Calculated properties

| Compound | Space group | Method | Result | experimental value |
|---|---|---|---|---|
| LaCeSiI | P3m1 | DFT-r2SCAN | crystallographic density D$_x$ 5.44 g/cm^3; energy above the convex hull of competing phases 56 meV/atom; cohesive energy 4.53 eV per atom; density of states at the Fermi level 0.50 per eV per atom | - |
| monoclinic Ru$_2$MoZrP$_2$ | P2$_1$/m | DFT-r2SCAN | crystallographic density D$_x$ 8.71 g/cm^3; energy above the convex hull of competing phases -7 meV/atom; cohesive energy 6.01 eV per atom; density of states at the Fermi level 0.44 per eV per atom | - |
| cubic Ba2BiTaO6 | Fm-3m | DFT-r2SCAN | crystallographic density D$_x$ 7.92 g/cm^3; cohesive energy 5.87 eV per atom | - |
| Cs4Mo3O10(OH)2 | P1 | DFT-r2SCAN | crystallographic density D$_x$ 3.98 g/cm^3; energy above the convex hull of competing phases 20 meV/atom; cohesive energy 4.85 eV per atom | - |
| triclinic Hf$_2$InCsO$_6$ | P$\bar{1}$ | r2SCAN+rVV10 | crystallographic density D$_x$ 6.92 g/cm^3; energy above the convex hull of competing phases 42 meV/atom; cohesive energy 6.39 eV per atom | - |
| tetragonal NbYN$_2$Cl$_2$ | I4mm | r2SCAN+D4 | crystallographic density D$_x$ 3.98 g/cm^3; energy above the convex hull of competing phases 111 meV/atom | - |
| monoclinic CuBi$_2$KS$_4$ | P2$_1$/m | DFT-r2SCAN | crystallographic density D$_x$ 5.31 g/cm^3; energy above the convex hull of competing phases 34 meV/atom; cohesive energy 3.25 eV per atom | - |
| NaLiMoO4 | P31c | DFT-r2SCAN | crystallographic density D$_x$ 3.28 g/cm^3; energy above the convex hull of competing phases 26 meV/atom; cohesive energy 5.06 eV per atom | - |
| BaMgF4 | Cmc21 | DFT-r2SCAN | crystallographic density D$_x$ 4.54 g/cm^3; energy above the convex hull of competing phases 4 meV/atom; cohesive energy 5.23 eV per atom | density = 4.5 g/cm³ |
| trigonal Be$_4$TeSe$_3$ | P3m1 | vdW-DF-cx | crystallographic density D$_x$ 4.50 g/cm^3; energy above the convex hull of competing phases 39 meV/atom | - |
| trigonal In$_3$Te$_2$Se$_2$ | P$\bar{3}$m1 | optB86b-vdW | crystallographic density D$_x$ 5.57 g/cm^3; energy above the convex hull of competing phases 85 meV/atom; density of states at the Fermi level 0.51 per eV per atom | - |
| Hf2N2ICl | P21/m | r2SCAN+D4 | crystallographic density D$_x$ 7.72 g/cm^3; energy above the convex hull of competing phases 13 meV/atom | - |